{"compound": "K₄PbO₄", "space_group": "No. 114", "method": "DFT-r2SCAN", "density [g/cm³]": 4.01, "energy above competing phases [meV/atom]": 29, "cohesive energy [eV/atom]": 3.33}
{"compound": "KPt₄P", "space_group": "No. 2", "method": "DFT-r2SCAN", "density [g/cm³]": 9.19}
{"compound": "KFeH₃", "space_group": "No. 194", "system": "spin-paired calculation", "method": "DFT-PBE", "density [g/cm³]": 2.61, "cohesive energy [eV/atom]": 2.60}
{"compound": "CsMgVO₄", "space_group": "No. 216", "method": "DFT-r2SCAN", "density [g/cm³]": 3.05, "energy above competing phases [meV/atom]": 26, "cohesive energy [eV/atom]": 5.30}